Formula & Space group & System & Method & Remark & Result & experiment \\
\hline
tetragonal Ti4NbCo & P4/mmm & +6.75% shear strain between [001] and [100] & MACE-MPA-0 (machine-learned potential) & - & strain energy 7.203 meV/atom; shear stress τ 2.313 GPa & - \\
tetragonal Zr2MoPd & P4/mmm & - & PET-MAD-S 1.6 (machine-learned potential) & - & enthalpy of formation -0.41 eV/atom & - \\
orthorhombic HfV3C2N2 & Pmmm & - & r2SCAN & - & atomic volume 9.8 A^3/atom & - \\
orthorhombic Ca4TeSeF4 & Cmmm & - & PBEsol & - & minimum optical phonon frequency ω_min at the Γ point (imaginary modes negative) 78.83 cm-1 & - \\
VPd3 & Pm-3m & +2.25% uniaxial strain along [111], other dimensions held & PET-OMat-S (machine-learned potential) & not the ground state; without LO-TO splitting & highest-frequency Γ mode without LO–TO splitting 207 cm-1 & - \\
CaAgPtGe2 & I-4m2 & - & r2SCAN & - & bulk resistivity at room temperature 28.4 uOhm cm & - \\
NiCo2SiGe & P-6m2 & at 3 GPa & r2SCAN & - & bulk resistivity at room temperature 16.6 uOhm cm & - \\
orthorhombic divanadium nitride & Pnnm & - & PBEsol & without LO-TO splitting & highest-frequency Γ mode without LO–TO splitting 664 cm-1 & - \\
YSbO4 & I41/amd & - & SOGGA & doubtful & hole effective mass mh* harmonically averaged over directions 1.762 mₑ & - \\
tetragonal Mg2CuGaTe4 & I-42m & - & PET-OMAD-S (machine-learned potential) & - & C44 19.69 GPa; Poisson's ratio (Hill) 0.336; longitudinal acoustic velocity (polycrystalline average) 3.639 km s⁻¹; polycrystalline transverse sound velocity 1.808 km s⁻¹; Debye temperature from elastic constants 194.4 K & - \\
monoclinic YScAl2N4 & C2/m & +1.5% biaxial strain in the (001) plane & PBEsol on HSE06 bands + SOC & - & electron mobility (directional average, 300 K) 347.3 cm² V⁻¹ s⁻¹; mean μe in the strained plane at 300 K 385.3 cm² V⁻¹ s⁻¹; electron mobility perpendicular to the strained plane at 300 K 271.5 cm² V⁻¹ s⁻¹; one-third of the trace of the hole mobility tensor at 300 K 223.4 cm² V⁻¹ s⁻¹; mean in-plane hole mobility at 300 K (plane of strain) 273.6 cm² V⁻¹ s⁻¹; out-of-plane hole mobility at 300 K (normal to the strain plane) 123.2 cm² V⁻¹ s⁻¹ & - \\
NiTi & P21/m & +2% uniaxial strain along [100] & PBEsol & without LO-TO splitting & highest-frequency Γ mode without LO–TO splitting 261 cm-1 & - \\
orthorhombic TiTa2C2 & Immm & - & r²SCAN+D3(BJ) & - & atomic volume 12.6 A^3/atom & - \\
rhombohedral CaGa2Sb2O7 & R32 & - & HSE06 & - & calculated density 4.614 g cm⁻³; avg. NN distance rNN 1.907 Å; unit-cell parameter a 5.348 Å; c-axis length 23.32 Å; average of the 3 shortest interatomic distances from the Sb site 1.963 Å & - \\
orthorhombic HfNb5 & Cmmm & - & LDA & - & minimum optical phonon frequency ω_min at the Γ point (imaginary modes negative) 93.96 cm-1 & - \\
rhombohedral AlB & R-3m & - & vdW-DF-cx & - & electronic density of states near the Fermi level (within about 0.2 eV) 0.193 states/eV per atom; Fermi velocity averaged over the Fermi surface 13.01 10⁵ m/s & - \\
tetragonal ordered Sc0.5Al0.5N & I41/amd & -3% biaxial strain in the (110) plane & PET-OMat-S (machine-learned potential) & - & atomic volume 9.7 A^3/atom & - \\
orthorhombic Mo3Al5 & Cmmm & - & PBEsol & - & enthalpy of formation -0.15 eV/atom & - \\
trigonal Cd2Al2Se3Te2 & P-3m1 & - & rVV10 & - & minimum optical phonon frequency ω_min at the Γ point (imaginary modes negative) 24.66 cm-1 & - \\
monoclinic CaCdV2O7 & C2 & - & HSE06 & doubtful: it includes the strain energy of another functional's geometry & mixing enthalpy with respect to C2/m Cd2V2O7 and C2/m Ca2V2O7 1.597 meV/atom & - \\
hexagonal CuCNS & P63mc & -0.5% biaxial strain in the (10-10) plane & r²SCAN+D3(BJ)-ATM & - & mean electronic dielectric constant ε∞ 4.597; orientationally averaged refractive index in the long-wavelength limit 2.144 & - \\
tetragonal lithium orthoniobate & I4/mmm & +1.5% biaxial strain in the (110) plane, other dimensions held & r²SCAN+D3(BJ)-ATM & without LO-TO splitting & highest-frequency Γ mode without LO–TO splitting 696 cm-1 & - \\
zinc-blende CdSe & F-43m & - & mBJ & - & theoretical lowest direct bandgap 1.891 eV & band gap = 1.7 eV (zincblende, 300 K) \\
monoclinic LaBrClI & Pm & +2.25% shear strain between [100] and [010] & r2SCAN & - & strain energy 1.080 meV/atom; shear stress τ 0.475 GPa & - \\